Calculations on Zn5TeSe4 [I-4] with r2SCAN+rVV10 yield a net magnetic moment of 0.00 μB per atom.
Calculations on AsIO₅ [No. 9] (gap: HSE06, wavelength: 589, thickness: 500) with r2SCAN with independent particles and HSE06's gap, at long wavelengths yield a long-wave refractive index by independent particles of 1.96 and a long-wave birefringence by independent particles of 0.143.
With r²SCAN, we obtain for a (010)-oriented ScMnBi₂O₆ surface [No. 14] a surface energy of 0.75 J/m².
With AMSET without the carriers' screening of phonons (r2SCAN's bands fitted to HSE06's, with spin-orbit coupling), we obtain for Bi₂SrSe₄ [No. 166] a mobility of electrons at 600 K by AMSET of 64 cm²/(V s), a peak power factor with electrons at 600 K by AMSET of 2.4 μW/(cm K²), a Seebeck coefficient with 10¹⁹ electrons per cm³ at 600 K by AMSET of -172 μV/K, a peak figure of merit with electrons at 600 K for an assumed lattice of 0.13, a mobility of electrons at 600 K by AMSET along the second-best axis of 86 cm²/(V s) and a rate at which polar phonons scatter electrons in the pure crystal at 600 K of 141.4 per ps.
With r²SCAN, we obtain for a (101)-oriented CaBe2Ge2-type Pd₂SrSb₂ surface a work function of 3.27 eV.
Calculations on Co₂Mg [No. 227] with r²SCAN yield a density of 5.94 g/cm³, an energy above competing phases of 24 meV/atom, a cohesive energy of 3.70 eV/atom and a states at Fermi level of 0.67 per eV per atom.
Calculations on Cs2Li2TiO4 [P-1] with r²SCAN yield a density of 4.23 g/cm³, an energy above competing phases of -14 meV/atom and a cohesive energy of 4.71 eV/atom.
Calculations on Ca₃TeO₆ [No. 14] with r2SCAN+rVV10 yield a density of 4.44 g/cm³, an energy above competing phases of -75 meV/atom and a cohesive energy of 5.31 eV/atom.
Calculations on In₃CuPd₂Er₃ [No. 189] with anisotropic Eliashberg theory in r2SCAN yield a superconducting temperature by anisotropic Eliashberg theory in r2SCAN, with any correction for spin-orbit coupling of 0.6 K.
Calculations on AgCuSnTe3 [P21/m] with r2SCAN+rVV10 yield a net magnetic moment of 0.00 μB per atom.
Calculations on Zn5Se4S [R3m] with r2SCAN+rVV10 yield a shear modulus of 31 GPa and a Young's modulus of 80 GPa.
With r2SCAN+rVV10, we obtain for a (100)-oriented Ti₅LaSr₄O₁₅ surface [No. 12] a surface energy of 1.60 J/m².